First-principles data

[RPBE on r2SCAN+rVV10 geometries] a shorted capacitor of polar (Pca21) ZrO2 (001) between W-ended WN(0001) electrodes, 8 cation planes thick, NiAs-type WN strained to fit the film, abrupt single-domain model, polarization counted from cubic fluorite (remark: the same calculation in r2SCAN+rVV10 missed its lab check; the electrode is strained by up to 6.8%; includes any change in the interface's bonding): electron barrier change ΔΦ_n upon polarization switching (away from the electrode minus toward it) = 0.01 eV
[PBEsol with a finer k-mesh on r2SCAN+rVV10 geometries] shorted PbTiO₃-based FeCAP (P4mm phase, (001) orientation) with Pt(001) electrodes, 17 cation planes thick, ending in PbO, fcc Pt strained to fit the film, abrupt single-domain model, with Ca in place of all the outermost cations at its top interface, at the top electrode (remark: the same calculation in r2SCAN+rVV10 missed its lab check; carriers spilled into the film in r2SCAN+rVV10, so barriers and fields reflect a pinned band edge, not the interface; includes any change in the interface's bonding): electron barrier change ΔΦ_n upon polarization switching (away from the electrode minus toward it) = 1.55 eV
[PBEsol on r2SCAN+rVV10 geometries] short-circuited TiB₂(0001)/GaN(0001)/TiB₂(0001) capacitor with a wurtzite film and Ti-terminated electrodes, 8 cation planes thick, AlB2-type TiB2 strained to fit the film, abrupt single-domain model (remark: the same calculation in r2SCAN+rVV10 missed its lab check; the electrode is strained by up to 5.2%; carriers spilled into the film in r2SCAN+rVV10, so barriers and fields reflect a pinned band edge, not the interface; includes any change in the interface's bonding): electron barrier change ΔΦ_n upon polarization switching (away from the electrode minus toward it) = -0.85 eV
[PBEsol on r2SCAN+rVV10 geometries] a shorted capacitor of polar (Pca21) Hf0.5Zr0.5O2 (001) between Ti-ended TiN(111) electrodes, 8 cation planes thick, ordered alloy, rock-salt TiN strained to fit the film, abrupt single-domain model, polarization counted from cubic fluorite, with 1 O added for each outermost cation at its top interface, at the bottom electrode (remark: the same calculation in r2SCAN+rVV10 missed its lab check; a band edge is near the Fermi level in r2SCAN+rVV10, so carriers may spill into the film; includes any change in the interface's bonding): electron barrier change ΔΦ_n upon polarization switching (away from the electrode minus toward it) = 0.35 eV